Simulation summary

Crystal	Space group	System	Method	Remark	Result	lab value
TiZnAl2	I4/mmm	-	DFT (r2SCAN)	-	V/N 15.6 Å^3/atom	-
Ni<sub>2</sub>YSiP	Fmm2, No. 42	-	hybrid DFT (HSE06)	-	theoretical E<sub>g</sub> 0.00 eV	-
Hf2VCN2	Imm2	-	HISS	not the ground state; doubtful	theoretical E<sub>g</sub> 0.00 eV	-
mercury telluride	F-43m, No. 216	uniaxially strained by +2% along [111]	DFT (PBEsol)	-	minimum optical phonon frequency ω<sub>min</sub> at the Γ point (imaginary modes negative) 105.9 cm-1; average κ<sub>L</sub> at 300 K 2.186 W/mK; in-plane (⊥ c) lattice thermal conductivity at 300 K 2.145 W/mK; c-axis lattice thermal conductivity at 300 K 2.269 W/mK; Tr(κ<sub>L</sub>)/3 at 300 K with zero isotopic mass variance 2.196 W/mK	HgTe (F-43m): thermal conductivity 2 W/(m K) (298 K, undoped); unstrained HgTe (sphalerite, F-43m): thermal conductivity 2 W/(m K) (300 K)
Al<sub>5</sub>B<sub>2</sub>P<sub>2</sub>N<sub>5</sub>	R3m, No. 160	-	mBEEF	-	D(E) averaged from about 0.4 eV below to about 0.4 eV above E<sub>F</sub> 0.092 states/eV per atom	-
PbCd<sub>2</sub>SrTeSe<sub>3</sub>	Pm, No. 6	-	DFT (PBEsol)	-	CBM effective mass 0.30 mₑ	-
Au3NbSe3Te	R3m	-	WC	-	theoretical E<sub>g</sub> 0.58 eV	-
Sc<sub>3</sub>LuO<sub>6</sub>	R3, No. 146	lattice fixed to that of LaSc<sub>3</sub>O<sub>6</sub>	hybrid DFT (HSE06)	-	theoretical E<sub>g</sub> 5.93 eV	-
CoRbF<sub>6</sub>	R-3m, No. 166	-	DFT (PBEsol)	-	V/N 15.3 Å^3/atom	-
cadmium diarsenide	I4<sub>1</sub>22, No. 98	uniaxially strained by +1.6% along [001]	DFT (PBEsol)	-	E<sub>strain</sub> 1.166 meV/atom; uniaxial stress (tension positive) 0.953 GPa	-
ZnNi<sub>2</sub>Pd	P4/mmm, No. 123	-	DFT (r2SCAN)	-	V/N 12.3 Å^3/atom	-
Ge4Se3Te	Cmmm	-	DFT (PBEsol)	-	Hill shear modulus 46.34 GPa; E<sub>VRH</sub> 111.7 GPa; VRH Poisson's ratio 0.205; longitudinal wave velocity of the polycrystalline aggregate 4.552 km/s; polycrystalline transverse sound velocity 2.772 km/s; Debye temperature from elastic constants 322.7 K	-
GeSi<sub>9</sub>	I-4, No. 82	-	DFT (r2SCAN)	doubtful: it includes the strain energy of another functional's geometry	E<sub>form</sub> 0.00 eV atom⁻¹	-
BaGa2O4	Fd-3m	-	DFT (r2SCAN)	-	ε(0) 15.4	-
AlAuCaSr	Amm2, No. 38	-	DFT (PBEsol)	-	D(E) averaged from about 0.2 eV below to about 0.2 eV above E<sub>F</sub> 0.845 states/eV per atom; mean carrier speed at the Fermi energy 4.009 10⁵ m/s; Hill shear modulus 12.93 GPa; E<sub>VRH</sub> 34.49 GPa; direction-averaged Drude plasma frequency 4.121 eV; direction-averaged resistivity scaling figure of merit (ρ<sub>0λ</sub>) 14.43 10⁻¹⁶ Ω m²	-
Mg<sub>4</sub>KSb<sub>3</sub>	R-3m, No. 166	-	PET-MAD-S 1.6+D3(BJ) (machine-learned potential)	-	bulk modulus 32 GPa	-